Computed values

The complex formed by Hf-site Sc and Hf-site Sc in HZO [Pc] (polar orthorhombic phase, Hf and Zr in alternate (001) planes, charge -1, spin 1/2, about C1 symmetry, nucleus: O with 1 Hf at 2.02 Å, 1 Zr at 2.12 Å and 1 Sc at 2.16 Å, 2.68 Å from the atom with the most spin) was studied in hybrid DFT (HSE06) (remark: this charge is never the stable one), where its smallest-magnitude principal value of the ¹⁷O hyperfine tensor equals 0.37 MHz, its ¹⁷O HFC principal value Aii (second largest in magnitude) equals 0.59 MHz, its ¹⁷O HFC principal value Aii (greatest in magnitude) equals -19.8 MHz and its core-polarization contribution to the ¹⁷O isotropic hyperfine coupling constant equals 5.51 MHz. The complex formed by Hf-site In and Hf-site Nb in monoclinic hafnium oxide (charge +1, spin 1/2, about C1 symmetry, nucleus: O with 2 Hf at 2.03 to 2.09 Å and 1 In at 2.09 Å, 2.81 Å from the atom with the most spin) was studied in hybrid DFT (HSE06), where its smallest-magnitude principal value of the ¹⁷O hyperfine tensor equals 0.44 MHz, its ¹⁷O HFC principal value Aii (second largest in magnitude) equals 0.67 MHz, its ¹⁷O HFC principal value Aii (greatest in magnitude) equals -11.1 MHz and its core-polarization contribution to the ¹⁷O isotropic hyperfine coupling constant equals 2.93 MHz. Mg-site Nb in rocksalt magnesium oxide (charge +1, spin 1, about D4h symmetry, nucleus: O with 6 Mg at 2.08 to 2.11 Å, 4.7 Å from the atom with the most spin, mean of 8 alike) was studied in hybrid DFT (HSE06), where its smallest-magnitude principal value of the ¹⁷O hyperfine tensor equals -0.26 MHz, its ¹⁷O HFC principal value Aii (second largest in magnitude) equals -0.27 MHz, its ¹⁷O HFC principal value Aii (greatest in magnitude) equals -0.72 MHz and its core-polarization contribution to the ¹⁷O isotropic hyperfine coupling constant equals 0.04 MHz. Ti-site Tc in rutile (titanium dioxide) (charge +1, spin 1, about C2 symmetry, nucleus: O with 1 Tc at 1.90 Å and 2 Ti at 2.03 to 2.07 Å, 1.9 Å from the atom with the most spin, mean of 2 alike) was studied in hybrid DFT (HSE06), where its smallest-magnitude principal value of the ¹⁷O hyperfine tensor equals 4.06 MHz, its ¹⁷O HFC principal value Aii (second largest in magnitude) equals 10.4 MHz, its ¹⁷O HFC principal value Aii (greatest in magnitude) equals -11.3 MHz and its core-polarization contribution to the ¹⁷O isotropic hyperfine coupling constant equals 1.17 MHz. Within hybrid DFT (HSE06), Ti-site Pt in antiferrodistortive strontium titanate (charge +1, spin 1/2, about C1 symmetry, nucleus: O with 1 Pt at 1.95 Å, 1 Ti at 2.01 Å and 2 Sr at 2.65 to 2.69 Å, 1.95 Å from the atom with the most spin) (remark: some of the distortion may be the host's own) is found to have a smallest-magnitude principal value of the ¹⁷O hyperfine tensor of 8.25 MHz, a ¹⁷O HFC principal value Aii (second largest in magnitude) of 9.58 MHz, a ¹⁷O HFC principal value Aii (greatest in magnitude) of -35.9 MHz and a core-polarization contribution to the ¹⁷O isotropic hyperfine coupling constant of 11.8 MHz. Ge on Al's site next to La on Al's site in alpha-Al2O3 [R-3c] (charge 0, spin 1/2, about C1 symmetry, nucleus: O with 3 Al at 1.84 to 1.98 Å, 1 Ge at 2.15 Å and 1 La at 2.82 Å, 2.15 Å from the atom with the most spin) was studied in hybrid DFT (HSE06) (remark: this charge is never the stable one), where its smallest-magnitude principal value of the ¹⁷O hyperfine tensor equals -119 MHz, its ¹⁷O HFC principal value Aii (second largest in magnitude) equals -119 MHz, its ¹⁷O HFC principal value Aii (greatest in magnitude) equals -185 MHz and its core-polarization contribution to the ¹⁷O isotropic hyperfine coupling constant equals 16.5 MHz. Within hybrid DFT (HSE06), the complex formed by Ge-site Hf and the O vacancy in α-quartz germanium dioxide [P3_121] (charge +1, spin 1/2, about C1 symmetry, nucleus: O with 2 Ge at 1.74 Å, 4.43 Å from the atom with the most spin) (remark: this charge is never the stable one) is found to have a smallest-magnitude principal value of the ¹⁷O hyperfine tensor of -6.65 MHz, a ¹⁷O HFC principal value Aii (second largest in magnitude) of -6.73 MHz, a ¹⁷O HFC principal value Aii (greatest in magnitude) of -9.76 MHz and a core-polarization contribution to the ¹⁷O isotropic hyperfine coupling constant of 0.63 MHz. Within hybrid DFT (HSE06), In-site Bi in bixbyite indium oxide (charge +1, spin 1/2, on the In site with 6 O at a mean 2.19 Å, about C2 symmetry, nucleus: O with 3 In at 2.16 to 2.25 Å and 1 Bi at 2.25 Å, 2.25 Å from the atom with the most spin, mean of 2 alike) is found to have a smallest-magnitude principal value of the ¹⁷O hyperfine tensor of -21.2 MHz, a ¹⁷O HFC principal value Aii (second largest in magnitude) of -21.3 MHz, a ¹⁷O HFC principal value Aii (greatest in magnitude) of -79.3 MHz and a core-polarization contribution to the ¹⁷O isotropic hyperfine coupling constant of 16.2 MHz. Ga-site Os in monoclinic gallium oxide (charge +1, spin 1, on the Ga site with 6 O at a mean 2.00 Å, about Cs symmetry, nucleus: O with 2 Ga at 1.86 to 1.97 Å and 1 Os at 1.99 Å, 1.99 Å from the atom with the most spin, mean of 2 alike) was studied in hybrid DFT (HSE06), where its smallest-magnitude principal value of the ¹⁷O hyperfine tensor equals 1.44 MHz, its ¹⁷O HFC principal value Aii (second largest in magnitude) equals 2.76 MHz, its ¹⁷O HFC principal value Aii (greatest in magnitude) equals -18.5 MHz and its core-polarization contribution to the ¹⁷O isotropic hyperfine coupling constant equals 4.71 MHz. Within hybrid DFT (HSE06), Sn-site Cr in cassiterite (tin dioxide) (charge +1, spin 1/2, about D2h symmetry, nucleus: O with 1 Cr at 1.89 Å and 2 Sn at 2.15 Å, 1.89 Å from the atom with the most spin, mean of 2 alike) (remark: the ground state is unsure) is found to have a smallest-magnitude principal value of the ¹⁷O hyperfine tensor of 3.20 MHz, a ¹⁷O HFC principal value Aii (second largest in magnitude) of -4.21 MHz, a ¹⁷O HFC principal value Aii (greatest in magnitude) of 11.4 MHz and a core-polarization contribution to the ¹⁷O isotropic hyperfine coupling constant of -8.17 MHz. N on O's site next to Si on Hf's site in HfSiO4 [I41/amd] (charge 0, spin 1/2, about Cs symmetry, nucleus: O with 2 Si at 1.66 to 1.80 Å and 1 Hf at 2.48 Å, 2.64 Å from the atom with the most spin, mean of 2 alike) was studied in hybrid DFT (HSE06), where its smallest-magnitude principal value of the ¹⁷O hyperfine tensor equals -4.22 MHz, its ¹⁷O HFC principal value Aii (second largest in magnitude) equals -4.55 MHz, its ¹⁷O HFC principal value Aii (greatest in magnitude) equals -14.4 MHz and its core-polarization contribution to the ¹⁷O isotropic hyperfine coupling constant equals 2.23 MHz. Zr-site Y in monoclinic zirconia (charge +1, spin 1, about C1 symmetry, nucleus: O with 3 Zr at 2.07 to 2.17 Å, 2.66 Å from the atom with the most spin) was studied in hybrid DFT (HSE06) (remark: a lower, rearranged state exists), where its smallest-magnitude principal value of the ¹⁷O hyperfine tensor equals 0.16 MHz, its ¹⁷O HFC principal value Aii (second largest in magnitude) equals 0.25 MHz, its ¹⁷O HFC principal value Aii (greatest in magnitude) equals -14.8 MHz and its core-polarization contribution to the ¹⁷O isotropic hyperfine coupling constant equals 4.19 MHz. Y-site Bi in cubic yttrium oxide [Ia-3] (charge -3, spin 1/2, on the Y site with 6 O at a mean 2.28 Å, about C1 symmetry, nucleus: O with 3 Y at 2.10 to 2.27 Å, 3.2 Å from the atom with the most spin) was studied in hybrid DFT (HSE06) (remark: this charge is never the stable one), where its smallest-magnitude principal value of the ¹⁷O hyperfine tensor equals -5.99 MHz, its ¹⁷O HFC principal value Aii (second largest in magnitude) equals -6.16 MHz, its ¹⁷O HFC principal value Aii (greatest in magnitude) equals -18.5 MHz and its core-polarization contribution to the ¹⁷O isotropic hyperfine coupling constant equals 3.15 MHz.